DFT results

At the r2SCAN+rVV10 level, InSr2N (space group Pm) shows a density of 4.79 g cm⁻³, a formation energy with respect to competing phases of 66 meV per atom, a cohesive energy of the solid of 3.47 eV/atom and a Fermi-level density of states of 0.19 per eV per atom.

According to DFT (r2SCAN), RhAg3Cl6 (space group P-31c) has a density of 4.74 g cm⁻³, a formation energy with respect to competing phases of 4 meV per atom and a cohesive energy of the solid of 2.92 eV/atom.

In the lab, YOF (rhombohedral, R-3m) shows a density of 5.23 g/cm³ (powder, X-ray density, X-ray diffraction). At the DFT (r2SCAN) level, tetragonal YOF shows a density of 5.14 g cm⁻³, a formation energy with respect to competing phases of 17 meV per atom and a cohesive energy of the solid of 6.81 eV/atom.

According to DFT (r2SCAN), ZrMg (space group P-3m1) has a density of 4.13 g cm⁻³, a formation energy with respect to competing phases of 65 meV per atom, a cohesive energy of the solid of 3.66 eV/atom and a Fermi-level density of states of 0.82 per eV per atom.

According to r2SCAN+rVV10, Pt2Rh7Nb8Li2 (space group I4/mmm) has a density of 10.66 g cm⁻³, a formation energy with respect to competing phases of 37 meV per atom, a cohesive energy of the solid of 6.29 eV/atom and a Fermi-level density of states of 0.72 per eV per atom.

According to DFT (r2SCAN), Ta8Nb2Hg4C5 (space group R-3m) has a density of 13.74 g cm⁻³ and a Fermi-level density of states of 0.29 per eV per atom.

According to r2SCAN+rVV10, GaInBeTe4 (space group I-4) has a density of 5.57 g cm⁻³, a formation energy with respect to competing phases of 11 meV per atom and a cohesive energy of the solid of 3.21 eV/atom.

At the r2SCAN+rVV10 level, PtSrGe3 (space group I4mm) shows a density of 8.17 g cm⁻³, a formation energy with respect to competing phases of -34 meV per atom, a cohesive energy of the solid of 4.72 eV/atom and a Fermi-level density of states of 0.29 per eV per atom.

At the DFT (PBE) level, KPtSb (space group P63/mmc) shows a density of 6.28 g cm⁻³, a cohesive energy of the solid of 3.42 eV/atom and a Fermi-level density of states of 0.80 per eV per atom.

According to DFT (r2SCAN), VScSi (space group P4/nmm) has a density of 4.14 g cm⁻³, a cohesive energy of the solid of 5.14 eV/atom and a Fermi-level density of states of 0.499 per eV per atom.

According to DFT (r2SCAN), Nb6Mg3O9F2 (space group P-3m1) has a density of 5.57 g cm⁻³, a formation energy with respect to competing phases of 96 meV per atom, a cohesive energy of the solid of 6.19 eV/atom and a Fermi-level density of states of 0.06 per eV per atom.

At the r2SCAN+rVV10 level, Ca3NaN (space group P6_3/mmc) shows a density of 1.75 g cm⁻³, a formation energy with respect to competing phases of 46 meV per atom, a cohesive energy of the solid of 3.03 eV/atom and a Fermi-level density of states of 0.47 per eV per atom.

At the DFT (r2SCAN) level, Ra3NaSbO6 (space group C2/c) shows a density of 7.38 g cm⁻³, a formation energy with respect to competing phases of 149 meV per atom and a cohesive energy of the solid of 4.53 eV/atom.

According to DFT (r2SCAN), Mg2Ti5N8 (space group C2/m) has a density of 4.38 g cm⁻³, a formation energy with respect to competing phases of 104 meV per atom, a cohesive energy of the solid of 5.86 eV/atom and a Fermi-level density of states of 0.10 per eV per atom.

Measurements on FeBaO3 (perovskite type) find a density of 6.303 g/cm³ (X-ray cell volume). At the r2SCAN+U level, 12R-FeBaO3 shows a density of 6.12 g cm⁻³, a formation energy with respect to competing phases of 8 meV per atom and a Fermi-level density of states of 0.12 per eV per atom.

According to r2SCAN+rVV10, CuK3O2 (space group I4/mmm) has a density of 2.84 g cm⁻³, a formation energy with respect to competing phases of 41 meV per atom and a cohesive energy of the solid of 3.28 eV/atom.

At the r2SCAN+D4 level, ZnSbO2Br (space group P4mm) shows a density of 5.48 g cm⁻³ and a formation energy with respect to competing phases of 33 meV per atom.

At the DFT (r2SCAN) level, Tm5Pd2Tl (space group P4/mmm) shows a density of 10.80 g cm⁻³, a formation energy with respect to competing phases of 75 meV per atom and a Fermi-level density of states of 0.54 per eV per atom.

According to DFT (r2SCAN), GaYGeO5 (space group C2/c) has a density of 5.55 g cm⁻³, a formation energy with respect to competing phases of 63 meV per atom and a cohesive energy of the solid of 5.69 eV/atom.

At the r2SCAN+rVV10 level, In8La5Sr3 (space group Pm-3m) shows a density of 6.24 g cm⁻³, a cohesive energy of the solid of 3.60 eV/atom and a Fermi-level density of states of 0.526 per eV per atom.

According to DFT (r2SCAN), AuCoO2 (space group R-3m) has a density of 10.92 g cm⁻³, a formation energy with respect to competing phases of -69 meV per atom and a cohesive energy of the solid of 4.38 eV/atom.

According to r2SCAN+rVV10, CoLaC (space group Cmcm) has a density of 6.50 g cm⁻³, a cohesive energy of the solid of 5.76 eV/atom and a Fermi-level density of states of 0.45 per eV per atom.

According to DFT (r2SCAN), Ga10Co2Ti2H (space group I4mm) (spin-restricted) has a density of 7.14 g cm⁻³, a cohesive energy of the solid of 3.53 eV/atom and a Fermi-level density of states of 0.324 per eV per atom.

At the DFT (r2SCAN) level, Pd2HfCa (space group P4/mmm) shows a density of 8.85 g cm⁻³, a formation energy with respect to competing phases of -11 meV per atom, a cohesive energy of the solid of 4.87 eV/atom and a Fermi-level density of states of 0.57 per eV per atom.